DFT results

r²SCAN+rVV10 run on free-standing (101) slab of polar orthorhombic (Pca21) HfO₂ with 8 cation layers, polar axis c, in-plane lattice relaxed, with areas as cut, bare, faces named by its polarization as cut (remark: not checked against measurements; the film left that phase as it relaxed, and what it became depends on the search) finished: layer-resolved ECoN, cation layer 7 from the positive (P+) polar surface = 6.9, layer-resolved ECoN, cation layer 8 from the positive (P+) polar surface = 5.1